First-principles data

oxygen vacancy near the interface between amorphous Al2O3 and ZnO(11-20), at a depth of 0.5 Å in amorphous Al2O3 from interface 1, with 2 Al and 1 Zn nearest neighbors by DFT-HSE06 (remark: one site in one model; shallow levels aren't counted; a lower structure may be missing) → sole stable charge state within the ZnO band gap 2 e